First-principles data

r2SCAN on HSE06 geometries predicts that a P vacancy defect (Vac_P) in indium monophosphide (charge +2, spin 1/2, about C3v symmetry, nucleus: P with 4 In at 2.55 to 2.56 Å, 6.27 Å from the atom with the most spin, mean of 6 alike) (remark: this charge is never the stable one; the isotropic part lacks core polarization) has an isotropic component of the phosphorus-31 hyperfine tensor of 12.0 MHz and an anisotropic part of the ³¹P hyperfine tensor, (A∥ − a_iso)/2 of 1.21 MHz. HSE predicts that a P–N defect pair (P_Si–N_O) in alpha-quartz silicon(IV) oxide (charge +1, spin 1/2, about C1 symmetry, nucleus: P with 3 O at 1.53 Å and 1 N at 1.62 Å, part of the defect, 1.62 Å from the atom with the most spin) (remark: the isotropic part lacks core polarization) has an isotropic component of the phosphorus-31 hyperfine tensor of -95.5 MHz and an anisotropic part of the ³¹P hyperfine tensor, (A∥ − a_iso)/2 of 1.94 MHz. PBEsol on HSE06 geometries gives interstitial Ga (Ga_i) in gallium monophosphide (charge +2, spin 1/2, about Td symmetry, nucleus: P with 4 Ga at 2.35 to 2.36 Å, 9.74 Å from the atom with the most spin, mean of 12 alike) (remark: the isotropic part lacks core polarization; in a test radical the isotropic part was over 25% off the all-electron value) an isotropic component of the phosphorus-31 hyperfine tensor of 6.17 MHz and an anisotropic part of the ³¹P hyperfine tensor, (A∥ − a_iso)/2 of 0.97 MHz.